Computed values

When a (001) slab of ordered PbSe0.5Te0.5 (P4/nmm) (film thickness 12.6 Å) is calculated with r2SCAN meta-GGA, the VBM depth below vacuum is 4.58 eV. When Cr2MoVN4 (P-6m2) is calculated with r2SCAN meta-GGA, the average DOS within approximately ±0.4 eV of the Fermi level is 0.478 states/eV per atom. We ran DFT (PBEsol) on Mg substituting for Zn (Mg(Zn)) in ZnCu6O8 (Fm-3m) (on 1 of 4 sublattice sites) and found that its average DOS within approximately ±0.4 eV of the Fermi level is 0.465 states/eV per atom. When neutral Al on the Mn site (Al(Mn)) in Al2Mn2LaC (P4/mmm) (24 atoms per supercell) is calculated with PBEsol+DMFT, the largest local d moment surviving at long times in the paramagnet is 1.120 μ_B and the largest unscreened (instantaneous) d-shell local moment is 2.212 μ_B.